Computed values

We ran PBE0@PBE on β-silicon nitride(0001) surface (film thickness 7.3 Å) and found that its electron affinity is 2.96 eV. Experiment gives Si3N4 (amorphous) an electron affinity of 2 eV.
When ordered Sn0.25Ge0.75(001) surface (C2/m) (H-terminated 7.1 Å slab) is calculated with vdW-DF, the electron affinity is 3.73 eV.